According to r2SCAN+U, tetragonal Fe2FrF6 (space group I41/amd, no. 141) has a theoretical energy gap of 0.0 eV. At the hybrid DFT (HSE06) level, CsSc3F10 (space group Pmma) shows a theoretical energy gap of 8.1 eV. At the DFT (r2SCAN) level, monoclinic Al9Pd3Sr2 (space group C2/c, no. 15) shows a theoretical energy gap of 0.0 eV. According to r2SCAN+rVV10, tetragonal Sr8P5H (space group I-4, no. 82) has a theoretical energy gap of 1.8 eV. According to hybrid DFT (HSE06), triclinic C11H19NO (space group P-1, no. 2) has a theoretical energy gap of 4.0 eV. According to r2SCAN+rVV10, rhombohedral HgFr4As2 (space group R-3m, no. 166) has a theoretical energy gap of 0.5 eV. According to GW (G₀W₀@r2SCAN), Pb2O(SeO4) (space group C2/m) has a theoretical energy gap of 4.5 eV. At the hybrid DFT (HSE06) level, rhombohedral DyNa2KCl6 (space group R3, no. 146) (remark: 4f levels left out) shows a theoretical energy gap of 7.0 eV. According to DFT (r2SCAN), orthorhombic CuPd2Zr (space group Pmmn, no. 59) has a theoretical energy gap of 0.0 eV. At the hybrid DFT (HSE06) level, monoclinic UInSr2O6 (space group P21/c, no. 14) shows a theoretical energy gap of 3.9 eV. According to hybrid DFT (HSE06), tetragonal URb2O4 (space group I4/mmm, no. 139) has a theoretical energy gap of 3.8 eV. According to hybrid DFT (HSE06), β-Co2As2O7 (space group C2/m) has a theoretical energy gap of 3.8 eV. According to hybrid DFT (HSE06), tetragonal Pd4ScLa2Sb3 (space group P-4m2, no. 115) has a theoretical energy gap of 0.0 eV. According to hybrid DFT (HSE06), tetragonal Cu2CaF6 (space group I4/mmm, no. 139) has a theoretical energy gap of 4.0 eV. According to hybrid DFT (HSE06), monoclinic C2H6Te2 (space group C2/c, no. 15) has a theoretical energy gap of 2.1 eV. At the hybrid DFT (HSE06) level, orthorhombic Cu2SrGeSe4 (space group I222, no. 23) shows a theoretical energy gap of 0.8 eV. According to hybrid DFT (HSE06), tetragonal K4PoSe (space group P4/mmm, no. 123) has a theoretical energy gap of 2.4 eV. At the hybrid DFT (HSE06) level, monoclinic TiFeBi2O6 (space group P21/c, no. 14) shows a theoretical energy gap of 2.3 eV. According to hybrid DFT (HSE06), orthorhombic K2HBO2 (space group Cmc21, no. 36) has a theoretical energy gap of 6.2 eV. At the DFT (r2SCAN) level, monoclinic Ga5Zn2Ag12 (space group C2/m, no. 12) shows a theoretical energy gap of 0.0 eV. At the hybrid DFT (HSE06) level, rhombohedral ScY3La4Se8 (space group R-3m, no. 166) shows a theoretical energy gap of 0.0 eV. At the hybrid DFT (HSE06) level, orthorhombic FeLa2BaN4 (space group Cmcm, no. 63) shows a theoretical energy gap of 0.7 eV. According to DFT (r2SCAN), tetragonal VTaSi2As2 (space group P4mm, no. 99) has a theoretical energy gap of 0.0 eV. At the hybrid DFT (HSE06) level, rhombohedral Co2Fe3CrP6O24 (space group R3, no. 146) shows a theoretical energy gap of 0.9 eV.